First-principles data

Ta5Mo4(110) (space group I4/mmm, no. 139), 13.6 Å film by HSE06 (remark: doubtful: it includes the strain energy of another functional's geometry) → surface energy 2.9 J/m²
Mo2RhNi(110) (space group Pmmm, no. 47), 4.4 Å film by r²SCAN+rVV10 → density of states within about 0.2 eV of the Fermi level 0.965 states/eV per atom
Ag6Sn5 (space group C2/m), neutral Ag vacancy (12-fold site), 33-atom cell by PBEsol → density of states within about 0.4 eV of the Fermi level 0.361 states/eV per atom
TaNbCo3Al3 (space group P4mm, no. 99), neutral Ta-on-Nb antisite defect, 32-atom cell by PBEsol+DMFT → largest lasting moment of a d shell in the paramagnet 0.370 μB, largest instantaneous moment of a d shell 1.744 μB
MgIn8Bi6 (space group R-3, no. 148), Sb on the Bi site, 1 in 12 by r2SCAN → density of states within about 0.4 eV of the Fermi level 0.378 states/eV per atom
InAlTe3(010) (space group Cc, no. 9), 6.4 Å film by r2SCAN → computed smallest direct gap 1.413 eV
ordered LiAl0.5Ga0.5Se2 (space group P-42m, no. 111) by r2SCAN → computed band gap 2.0 eV
SrNiCuZn (space group R3m, no. 160), Pt on the Ni site, 1 in 8 by r2SCAN → lattice constant a 4.207 Å, lattice constant c 15.72 Å, mean distance from the doped site to its 6 nearest neighbours 2.560 Å, change in volume per atom 1.095 %
beta-V2O5 (space group P21/m) by MS1 (remark: doubtful: it includes the strain energy of another functional's geometry) → energy of formation -2.3 eV per atom [measured: V2O5 (Pmmn): formation enthalpy -373 kcal/mol (298 K)]
Ga3Al4P7 (space group R3, no. 146), neutral Ga-site vacancy, 28-atom cell by HSE06 → mean outward shift of the defect site's first shell of neighbours -0.006 Å, largest shift of a host atom 0.070 Å
Al4InAs2Sb3 (space group Cm) by r2SCAN → mean distance from In to its 4 nearest neighbours 2.700 Å, mean distance from Al to its 4 nearest neighbours 2.608 Å
strontium oxyorthosilicate (space group P4/ncc, no. 130), Ir on the Sr site (6-fold site), 1 in 12 by r2SCAN → substitution energy 7.7 eV
La3LuCo2Sn5 (space group Cm, no. 8) by r2SCAN → density of states within about 0.4 eV of the Fermi level 0.702 states/eV per atom, energy of mixing from Lu4Co2Sn5 and La4Co2Sn5 in the C2/m structure 22.79 meV/atom
Zr2ZnIn(110) (space group P4/mmm, no. 123), 6.4 Å film by HSE06 (remark: doubtful) → density of states within about 0.2 eV of the Fermi level 0.678 states/eV per atom
WMo2CrN4(11-20) (space group P-6m2, no. 187), 7.0 Å film by LDA (remark: doubtful: it includes the strain energy of another functional's geometry) → surface energy 3.1 J/m²
IrNi6Ag5 (space group Immm, no. 71) by PBEsol+DMFT → computed band gap 0.0 eV
diindium trisulfide (space group R-3c, no. 167), Se on the In site, 25% Se by TASK → computed widest gap near the Fermi level 1.680 eV, computed gap between filled and empty levels 0.000 eV [measured: undoped In2S3 (β, I41/amd): band gap 2.1 eV (indirect)]
Y2RuIn3 (space group P63/mmc, no. 194), neutral In-on-Ru antisite defect, 36-atom cell by HSE12s → density of states within about 0.4 eV of the Fermi level 0.398 states/eV per atom
ordered NbSe1.75S0.25 (space group P3m1, no. 156) by rVV10 → energy of formation -0.8 eV per atom
Y5RuIr4 (space group P4/mmm) by GAM (remark: doubtful) → density of states within about 0.2 eV of the Fermi level 0.453 states/eV per atom
Pd7InSb2As2 (space group C2/m, no. 12) by SCAN+rVV10 (remark: doubtful: it includes the strain energy of another functional's geometry) → energy of formation -0.4 eV per atom
SrCoGe2(11-20) (space group R-3m, no. 166), 4.0 Å film by PBEsol → net moment 0.0 μB per atom
Sc4O (space group Cmce), (110) surface, 5.6 Å film by r2SCAN (remark: doubtful: it includes the strain energy of another functional's geometry) → surface energy 1.5 J/m²
Sr5Pb3F (space group Fmmm), P substituting for F, 1 in 4 by r²SCAN+rVV10 (remark: doubtful: a label or description may not fit the structure that was computed) → density of states within about 0.4 eV of the Fermi level 0.510 states/eV per atom
strontium orthovanadate(100) (space group C2, no. 5), 8.7 Å film by HSE06 → ionization potential 6.9 eV
In4Al3P2As5 (space group P1, no. 1), neutral As-on-Al antisite defect (next to 4 As), 28-atom cell by HSE06 → computed widest gap near the Fermi level 0.501 eV, computed gap between filled and empty levels 0.501 eV
ordered InGaSn0.5Ge0.5Te3 (space group Amm2, no. 38) by r2SCAN → density 6.367 g/cm³, mean distance to the nearest neighbour 2.942 Å, lattice constant c 18.83 Å, mean distance from Ge to its 5 nearest neighbours 2.983 Å, mean distance from Sn to its 5 nearest neighbours 3.031 Å
Sc3Ir2CoSn3 (space group P-62m, no. 189), neutral Sn-site vacancy, 27-atom cell, from the pure elements by PET-OMat-S (machine-learned potential) → defect formation energy 2.6 eV
BaAu3Ge(100) (space group I4mm, no. 107), 4.7 Å film by HSE06 → computed band gap 0.0 eV
zinc telluride (space group R-3m, no. 166) by HSE06+D3 (remark: doubtful) → mean electron mass 0.18 electron masses [measured: ZnTe (F-43m): electron mass 0.12 m_e (weighted average over directions)]
MgY8S4(101) (space group I4/m, no. 87), 11.0 Å film by HSE06 → work function 3.1 eV
TiNb2Ru4Al (space group R-3m) by r²SCAN+rVV10 → density of states within about 0.4 eV of the Fermi level 0.524 states/eV per atom